Calculated properties

hydroxylated β-Ga2O3(010), with 5.8 terminal OH and 5.8 bridging OH per nm², surface O atom (bonded to 2 Ga, and to Ga of the adsorbate; 1.7 Å below the adsorbate-free surface's top heavy atom) beside the adsorbed product of the step O-H* + GaEt3 → O-GaEt2* + C2H6, coverage 0.73 per nm² | r²SCAN+rVV10 (remark: the product may have lower forms) | shortest O-Ga bond distance: 1.86 angstrom | length of the longest oxygen–gallium bond: 1.91 angstrom | O(surface)-Ga(adsorbate) bond distance: 1.93 angstrom